r2SCAN meta-GGA gives SrFe2Sn2 in Pmmn a minimum Fe–Sn interatomic distance of 2.65 Å and a minimum Sr–Fe interatomic distance of 3.40 Å.

r2SCAN meta-GGA gives NiAuIn4 in P4/mmm an ε1 at 633 nm of -0.15 and an imaginary dielectric function ε2(633 nm) of 19.

r2SCAN+U predicts that orthorhombic CuSbF₇ in Imma, no. 74 has a mean Bader effective charge QB of Cu of 1.51 e, a mean Bader effective charge QB of Sb of 3.40 e and a mean Bader effective charge QB of F of -0.70 e.

r2SCAN+U predicts that cubic Fr₂LiPuI₆ in Fm3̄m, no. 225 has a formation energy of -1.6 eV/atom.

r2SCAN meta-GGA gives tetragonal Mg₂Rh₄GaSn in P4/mmm, no. 123 a product of resistivity and electron mean free path along the least favourable axis of 21.7 ×10⁻¹⁶ Ω m².

HSE06 hybrid DFT gives trigonal Cs₃MgCd₂Cl₉ in P3̄m1, no. 164 a calculated minimum direct band gap of 4.05 eV and a calculated fundamental gap including spin–orbit effects of 3.97 eV.

r2SCAN+rVV10 shifted to the HSE06 gap gives orthorhombic K₅OI₂Br in Immm, no. 71 a static index of refraction (electronic only) of 1.67, an ε∞ of 2.78, an index of refraction at 589 nm of 1.70, a birefringence Δn at long wavelengths of 0.017, a birefringence (λ = 589 nm) of 0.018 and a direct absorption edge (α = 1 μm⁻¹) of 3.18 eV.

r2SCAN meta-GGA predicts that tetragonal ScTiGa₂ in P4/mmm, no. 123 has a number of electrons in occupied 3d states per Sc atom of 2.0, an occupied Sc 3d band centre relative to EF of -1.90 eV, a number of electrons in occupied 3d states per Ti atom of 2.9, an occupied Ti 3d band centre relative to EF of -1.52 eV, a number of electrons in occupied 4s states per Ga atom of 1.1 and an occupied Ga 4s band centre relative to EF of -6.67 eV.

r2SCAN+rVV10 predicts that rhombohedral Cs₄Ce₃AgS₈ in R3̄m, no. 166 has a magnetization of 0.025 T and a P(EF) of 100 %.

r2SCAN meta-GGA predicts that Ba2BiNbO6 in R-3 has a pressure derivative of the band gap of -24.6 meV/GPa, a calculated derivative of the band gap with respect to ln V of 3.28 eV, a calculated volume deformation potential of the minimum direct band gap of 3.30 eV and a B of 134 GPa.

r2SCAN meta-GGA gives orthorhombic La₅ScAg₆ in Immm, no. 71 (remark: metallic, and in good metals electrons carry most of the heat) a ratio of bulk modulus to shear modulus of 3.37, a longitudinal elastic wave velocity (vl) of 3.24 km s⁻¹, a transverse sound velocity of 1.50 km s⁻¹, a mean acoustic wave velocity of 1.69 km s⁻¹, a Debye characteristic temperature of 169 K and a minimum lattice thermal conductivity of 0.39 W/m-K.

r2SCAN+rVV10 predicts that tetragonal BaCaBiH in P4/nmm, no. 129 has a calculated Eg^dir (with SOC) of 0.84 eV.

r2SCAN meta-GGA predicts that orthorhombic Y₂In₅Sn in Pbam, no. 55 has a principal EFG component Vzz at the Y site of 0.67 ×10²¹ V/m², a quadrupole asymmetry parameter for yttrium of 0.15, a principal EFG component Vzz at the Sn site of 21.2 ×10²¹ V/m² and a quadrupole asymmetry parameter for tin of 0.11.

r2SCAN+rVV10 predicts that tetragonal RbI₂ in I4/mmm, no. 139 has an in-plane (ab) electron effective mass of 3.8 mₑ and an electron m* (∥ c) of 0.32 mₑ.

r2SCAN+rVV10 predicts that K3TlCl6 in P21/c has a distance to the convex hull of 16 meV/atom, a cohesive energy (E_coh) of 3.09 eV/atom, a calculated density of 3.01 g/cc and a DFT+SOC formation energy of -1.780 eV/atom.

r2SCAN meta-GGA predicts that type-I clathrate Si in Pm3̄n, no. 223 has an electron band mass of 0.94 mₑ. As measured, Si (phase not stated) has an electron mass of 0.19 m_e (lowest value of the anisotropic mass).